Computed values

1. rutile (titania), osmium-for-titanium substitution (Os_Ti), N↑ − N↓ equivalent to 3 μB at q = +1 and 2 μB at q = 0: HISS (remark: depends on the cell's size) ΔQ in the one-dimensional configuration coordinate diagram (+1/0) 1.32 amu^½ Å, maximum ionic displacement between the +1 and 0 charge states 0.08 Å
2. zincite (zinc(II) oxide), iron-for-zinc substitution (Fe_Zn), N↑ − N↓ equivalent to 5 μB at q = +1 and 4 μB at q = 0: DD-r2SCAN ΔQ in the one-dimensional configuration coordinate diagram (+1/0) 1.43 amu^½ Å, maximum ionic displacement between the +1 and 0 charge states 0.13 Å
3. beta-silicon nitride, oxygen at an interstitial site next to oxygen at an interstitial site (O_i–O_i), net spin moment: 0 μB for charge 0, 1 μB for charge -1, metastable defect configuration for charge 0: HISS ΔQ in the one-dimensional configuration coordinate diagram (0/-1) 2.02 amu^½ Å, maximum ionic displacement between the 0 and -1 charge states 0.30 Å
4. cubic boron nitride, carbon-for-boron substitution (C_B), N↑ − N↓ equivalent to 1 μB at q = 0 and 0 μB at q = -1: DD-r2SCAN (remark: one charge is never the lowest (negative U)) ΔQ in the one-dimensional configuration coordinate diagram (0/-1) 2.26 amu^½ Å, maximum ionic displacement between the 0 and -1 charge states 0.51 Å
5. diamond cubic silicon in Fd-3m, substitutional indium dopant next to iron at an interstitial site (In_Si–Fe_i), N↑ − N↓ equivalent to 4 μB at q = +1 and 3 μB at q = 0: DFT-r2SCAN (remark: one charge would lose its carrier to a band) ΔQ in the one-dimensional configuration coordinate diagram (+1/0) 1.16 amu^½ Å, maximum ionic displacement between the +1 and 0 charge states 0.08 Å
6. HfZrO4 in Pc, S on O's site, on the O site with 2 Hf + 2 Zr neighbours at a mean 2.19 Å, net spin 0 μB at charge +6 and 1 μB at charge +5: DD-r2SCAN (remark: it has rearranged away from the named sites; one charge is never the lowest (negative U); an unsure charge correction; a lower structure may be missing) ΔQ in the one-dimensional configuration coordinate diagram (+6/+5) 4.00 amu^½ Å, maximum ionic displacement between the +6 and +5 charge states 0.42 Å
7. alpha-aluminum oxide in R-3c, cobalt-for-aluminum substitution (Co_Al), N↑ − N↓ equivalent to 3 μB at q = -1 and 2 μB at q = -2: HISS ΔQ in the one-dimensional configuration coordinate diagram (-1/-2) 1.08 amu^½ Å, maximum ionic displacement between the -1 and -2 charge states 0.07 Å
8. cassiterite (stannic oxide), silver-for-tin substitution (Ag_Sn), N↑ − N↓ equivalent to 0 μB at q = +1 and 1 μB at q = 0: DFT-r2SCAN ΔQ in the one-dimensional configuration coordinate diagram (+1/0) 1.41 amu^½ Å, maximum ionic displacement between the +1 and 0 charge states 0.14 Å